DFT results

Compound	Space group	System	Functional	Remark	Result
Al₂SiO₅ in non-crystalline form	-	reaction Al-O + H2O → Al-OH + H-O of one molecule with one Al-O bond, local geometry of one site picked for low-energy transition and final states: 1.7 Å bond from the attacked Al (4 O ligands) to the leaving O (bound to 2 Al, 126° apart)	PBE0-D3(BJ) on r²SCAN+rVV10 geometries	the same calculation in r2SCAN+rVV10 missed its lab check on reaction energies; a learned potential made the glass; other bonds change too; the search is unsure in glasses with a metal; the attacked bond doesn't fully break	reaction energy relative to the gas-phase molecule and the pristine glass (negative = exothermic) -1.74 eV
amorphous In-Ga mixed oxide with a molar In-to-Ga ratio of 1:2	-	Ga atom (neighbours O at 1.81, 1.83 and 1.88 Å; H at 1.66 Å; nearest metal Ga at 3.04 Å; 1.66 Å from the defect) at an O vacancy holding one H (charge +1; as H on metal; the missing O was bonded to 2 In and 1 Ga; nearest metals Ga at 1.9 Å, In at 2.2 Å, In at 2.4 Å, Ga at 3.0 Å and Ga at 3.4 Å)	r²SCAN	such values missed their lab check; a learned potential made the glass	nuclear quadrupole coupling constant C_Q of ⁷¹Ga 20.3 MHz; η (EFG) 0.49
GaN(10-10), with one OH on each top Ga and one H on each top N	-	etch step *Ga + *NH2 + HF(g) → *Ga-F + NH3(g) (HF turning NH2 into NH3; once the site has reacted with 1 HF), 0.99 nm² cell	RPBE//r²SCAN+rVV10	not checked against measurements; a higher saddle may lie on the way; the saddle covers only a later part of the step	barrier height ΔE‡ above the adsorbed pre-reaction complex 1.05 eV; E(TS) − E(separated reactants) 0.78 eV
HfO2	P42/nmc	interstitial Fe	r²SCAN	a lower state may be missing	Fe site-projected magnetic moment inside the PAW augmentation sphere, defect charge +6 1.78 μ_B; Fe site-projected magnetic moment inside the PAW augmentation sphere, defect charge +4 1.73 μ_B; Fe site-projected magnetic moment inside the PAW augmentation sphere, defect charge +3 0.94 μ_B; Fe site-projected magnetic moment inside the PAW augmentation sphere, defect charge +1 2.87 μ_B; Fe site-projected magnetic moment inside the PAW augmentation sphere, defect charge 0 2.14 μ_B
one Cr atom on a perfect GaS monolayer without a substrate	-	-	rev-vdW-DF2 on r²SCAN+rVV10 geometries	the same calculation in r2SCAN+rVV10 missed its lab check	E_sheet + E_free atom − E_sheet+atom at the most stable site 1.29 eV; transition-state energy relative to the isolated atom, for passage through the sheet -0.16 eV
one Mo atom on free-standing monolayer h-BN with a single N vacancy	-	where it lands from above	r²SCAN+rVV10	this method missed its lab check	height relative to the layer mid-plane (negative below) 1.75 Å
clean Ge(001)-2×1, strained by +1.5% in its plane	-	reaction GeH4(g) → GeH3* + H* (dissociative adsorption) at the two atoms of one dimer (bare Ge and bare Ge), 2.64 nm² cell	transition-state theory on r²SCAN+rVV10	this method missed its lab check on barriers	log10(rate/s⁻¹) per free site from the gas at 1 Torr, 300 °C 1.2; log10(rate/s⁻¹) per free site from the gas at 1 Torr, 400 °C 1.4; log10(rate/s⁻¹) per free site from the gas at 1 Torr, 500 °C 1.7; log10[k(300 °C)/s⁻¹], starting from the adsorbed state 7.5; log10[k(400 °C)/s⁻¹], starting from the adsorbed state 8.2; log10[k(500 °C)/s⁻¹], starting from the adsorbed state 8.7
wurtzite GaN with 4.17% B on the cation sublattice	-	cell and ions relaxed to zero stress, single Ga₄₆B₂N₄₈ SQS cell	r²SCAN+rVV10	-	volume per cation 22.07 Å^3; c/a ratio 1.629; average internal structural parameter u 0.3766
amorphous In-Ga-Zn oxide (In:Ga:Zn = 1:3:6)	-	O atom (bonded to 2 Ga and 2 Zn; 2.50 Å from the defect) at an O vacancy holding one H (charge -1; as H on metal; the missing O was bonded to 2 Ga and 2 Zn; nearest metals Ga at 1.8 Å, Ga at 2.2 Å, Zn at 2.4 Å, Zn at 2.6 Å and Zn at 2.9 Å)	r²SCAN	such values missed their lab check; a learned potential made the glass; metals trap two of the electrons, and in HSE06 such forms are almost never as stable as charge +1	¹⁷O quadrupole coupling C_Q (eQV_zz/h) 2.43 MHz; η (EFG) 0.88
gas-phase dissociative electron attachment e⁻ + IMe → C4H5N2 (SMILES C[N+]1=[C-][N]C=C1) + CH3⁻	-	parent molecule: 1,3-dimethylimidazol-2-ylidene	PBE0-D3(BJ)//ωB97X-D3(BJ)	not checked against measurements	E_th (thermochemical, 0 K) 3.21 eV
a-InGaZnO₄ cooled at a rate of 270 × 10¹² K/s	-	In atom (bonded to 6 O; to 5 O without the defect; 2.71 Å from the defect) at interstitial H (charge -1; as a hydroxyl; nearest metals Zn at 2.6 Å, In at 2.6 Å, In at 2.7 Å, Ga at 3.0 Å and In at 3.4 Å)	r²SCAN	such values missed their lab check, which had only other elements; a learned potential made the glass; metals trap two of the electrons, and in HSE06 such forms are almost never as stable as charge +1	QCC C_Q for In-115 247 MHz; η (EFG) 0.86
orthorhombic Au-Al compound Au₂Al	Pnma, #62	cell setting with b < a < c	r²SCAN	-	a 6.807 Å; unit cell dimension b 3.247 Å; unit-cell parameter c 8.953 Å
gaseous Zr(NH2)2(NMe2)2	-	name: diamidobis(dimethylamido)zirconium	binary-encounter-Bethe (BEB) theory on Hartree-Fock orbitals with an ωB97M-V threshold	not checked against measurements; Hartree-Fock's electronic state may differ from DFT's	electron-impact ionization rate constant (Maxwellian EEDF, T_e = 2 eV) 9e-16 m³/s; electron-impact ionization rate constant (Maxwellian EEDF, T_e = 3 eV) 6e-15 m³/s; electron-impact ionization rate constant (Maxwellian EEDF, T_e = 5 eV) 3.5e-14 m³/s; electron-impact ionization rate constant (Maxwellian EEDF, T_e = 10 eV) 1.7e-13 m³/s
Ru2 adsorbed on single-layer 1T-SnS₂	-	most stable configuration found, no reaction with the surface	HSE06+D3(BJ)//r²SCAN+rVV10	the same calculation in r2SCAN+rVV10 missed its lab check; a much lower form may have been missed; rests on an intact structure that is metastable against reacting with the surface	binding energy per atom relative to isolated adatoms (positive = bound) -1.09 eV; binding energy of one atom to the rest of the adsorbed cluster, relative to an isolated adatom (positive if bound) -2.17 eV; energy released per atom on forming the adsorbed cluster from free gas-phase atoms (positive if exothermic) 3.33 eV
h-boron nitride	P6₃/mmc, #194	phosphorus incorporated on the boron sublattice	r²SCAN+rVV10 with HSE06 band edges	-	maximum stable charge state, q_max 2 e; lowest stable charge state 0.00 e
dissociation of adsorbed O₂ into 2 O adatoms on Ir(111) with PF₃ preadsorbed at 2.9 nm⁻²	-	1.03 nm² surface supercell	optB88-vdW//rev-vdW-DF2	the same calculation in rev-vdW-DF2 missed its lab check on clean surfaces' barriers	transition-state energy relative to the adsorbed reactant 0.11 eV; reverse activation barrier from the separately adsorbed products 2.35 eV; ΔE_a,app (covered − clean), with gas-phase reference states 0.03 eV
reaction of the ZrO₂ model cluster Zr(OH)₃-OZr(OH)₃ with two molecules of HF in water that breaks the Zr–O bond	-	microsolvated by 3 additional H2O, c(preassociated etchant) = 1 mol/L, entering ligand first adds to the metal center	PBE0-D3(BJ)/SMD//B3LYP-D4	this method missed its lab check; the metal has fewer neighbors than in many solids, so may react far more easily than its film; the metal may hold too few waters; ωB97M-V's barriers on metals are below measured ones; forms with a further bridge, which can be much lower, were left out	Gibbs free energy of activation ΔG‡ at 25 °C for the greatest climb from the reactants or any previously reached minimum 48.1 kJ/mol; log10 of the per-bond transition state theory rate in s⁻¹ at 25 °C with 1 M preformed etchant complex 4.4
cubic Mo (molybdenum)	Im-3m, #229	interstitial phosphorus, P_PH₃ = P_H₂ = 1 bar, solid solution only, compounds not considered	r²SCAN+rVV10 on rescaled r²SCAN geometries	not checked against measurements	log₁₀ solubility of P (P/host atomic ratio) at 100 °C -50.1; log₁₀ solubility of P (P/host atomic ratio) at 400 °C -27.4; log₁₀ solubility of P (P/host atomic ratio) at 800 °C -16.7
2×1-reconstructed clean Ge(001)	-	reaction SiH4(g) → SiH3* + H* (dissociative adsorption; SiH3 goes to the P atom and H to the Ge atom) at the two atoms of one dimer (bare Ge and bare P), surface cell area 2.56 nm²	RPBE//r²SCAN+rVV10	not checked against measurements	adsorption energy before reaction (negative if bound) 0.12 eV; reaction energy from separated reactants to product -0.75 eV
cubic Pd (palladium)	Fm-3m, #225	slip by 1/2[1-10] on the (110) plane	RPBE on r²SCAN geometries	not checked against measurements	γ_us (normal relaxation only) 553 mJ/m²
m-ZrO₂(-111) hydroxylated with 4.5 bridging OH nm⁻²	-	reaction [C4H8O]H* + HfCl4 → [C4H8O]HfCl3* + HCl at a full inhibitor layer of butanal (bound by butanal + H* → C4H9O*; 3.0 per nm²), less one molecule per cell,, lateral cell area 1.33 nm², under 10 Pa of gas	transition-state theory on optB88-vdW//r²SCAN+rVV10	not checked against measurements; an unconfirmed saddle; with estimated vibrations	log10 k_fwd (k_fwd in s⁻¹, adsorbed reactant) at 250 °C -8.1
amorphous In-Ga-Zn-O (In:Ga:Zn = 1:1:2)	-	O atom (bonded to 1 In and 3 Zn at 1.91 to 2.13 Å), defect-free, melt-quenched sample 5	r²SCAN with semicore states	such values missed their lab check; a learned potential made the glass	¹⁷O quadrupole coupling C_Q (eQV_zz/h) -2.26 MHz
SiO₂/4H-SiC structure (polar faces) after nitridation	-	Si atom (bonded to 3 O at 1.61 to 1.64 Å and 1 Si at 2.57 Å; 1.3 Å from the defect's centre; 4.9 Å into the amorphous SiO2 from the interface at the Si face (0001) of 4H-SiC) at an O vacancy (charge 0; 4.6 Å into the amorphous SiO2 from the interface at the Si face (0001) of 4H-SiC) in a stack	HSE	one small model of the interface	silicon partial atomic charge (IAO scheme, ground state) 1.43 e
cubic CoSi (cobalt monosilicide)	P2₁3, #198	indium incorporated on the cobalt sublattice	r²SCAN	-	relaxation volume in a 216-site supercell 14.2 Å^3; distance from the point-defect atom to the closest silicon atom 2.53 Å; distance of the In defect atom from the centre of its site 0.07 Å; Bader charge on the In point-defect atom 0.47 e
charge-compensated Y/Si co-doped polar orthorhombic ZrO₂ (Pca2_1) with Y on 6.25% and Si on 3.12% of cation sites and vacancies on 1.56% of O sites	-	cell and ions relaxed to zero stress, single Zr₂₉Y₂SiO₆₃ SQS cell	HSE	not checked against measurements	bulk modulus (Voigt–Reuss–Hill average) 191 GPa; polycrystalline shear modulus in the Hill approximation 90 GPa
surface step AlCl* + H* → Al* + HCl* on an IrAl(110) surface terminated by both Al and Ir	-	-	harmonic transition-state theory on RPBE//rev-vdW-DF2	-	base-10 logarithm of the per-site forward rate constant in s⁻¹ at 200 °C and unit coverages -13.4; base-10 logarithm of the per-site forward rate constant in s⁻¹ at 300 °C and unit coverages -8.8; base-10 logarithm of the per-site forward rate constant in s⁻¹ at 400 °C and unit coverages -5.6; log₁₀(k_−1/s⁻¹), reverse step, per site with θ = 1 for each reacting adsorbate, T = 300 °C 12.4
H interstitial in an electrode/dielectric/electrode stack of (010)-oriented monoclinic HfO₂ between Pt(111)	-	interface #1, 1.7 Å from the electrode's outermost atomic layer, 9.4×10¹³/cm²	HSE	one site in one model; run without spin; not checked against measurements	defect formation energy at the electrode Fermi level, referenced to H₂ molecules -0.36 eV
Al(acac) adsorbed on Rh(111)	-	acac: acetylacetonate	RPBE//rev-vdW-DF2	the same calculation in rev-vdW-DF2 missed its lab check	formation energy ΔE_f with respect to solid aluminum and gaseous CH₄, H₂O and H₂ 3.68 eV
pristine TiN (100) facet	-	surface Ti atom (bonded to 5 N, and to O of the adsorbate; 0.1 Å below the adsorbate-free surface's top heavy atom) beside intact adsorbed HCOOH, adsorption density 0.86 nm⁻²	r²SCAN ΔSCF on r²SCAN+rVV10 geometries	its lab check passed, but had no case like this; its calibration, in a metal, may not carry over; at best metastable, as a reacted form is lower	titanium 2p3/2 electron binding energy below the Fermi level after calibration against a single experimental peak 454.91 eV
wurtzite Zn0.67Mg0.33O with Be on 8.33% of the cation sites	-	stress-free, one quasi-random Zn28Mg16Be4O48 cell	LDA	the same calculation in r2SCAN+rVV10 missed its lab check	high-frequency relative permittivity ε_∞ perpendicular to c 3.87; ε_∞,∥ 3.94
gaseous ClOF⁻	-	doublet, anion of: fluorooxochlorine	ωB97X-D3(BJ)	-	zero-point energy 0.084 eV
Mo/Cu(100) (single Mo adatom, 0.25 ML N)	-	-	transition-state theory on PBEsol	not checked against measurements; the adatom is metastable, as it's lower once it enters or rearranges the surface; the added element's arrangement is assumed; the prefactor is assumed, and may be tenfold off	Γ_hop per path in the easiest direction at 25 °C 1.8e-11 s⁻¹; Γ_hop per path in the easiest direction at 100 °C 1.2e-06 s⁻¹; Γ_hop per path in the easiest direction at 250 °C 0.41 s⁻¹; Γ_hop per path in the easiest direction at 400 °C 520 s⁻¹